Computed values

| formula | functional | Mayer bond order of the broken O-H bond in the product |
|---|---|---|
| oxidative addition PtCl2(CO)2(g) + H2O(g) → PtH(OH)Cl2(CO)2(g) | ωB97X-D3(BJ) | 0.02 |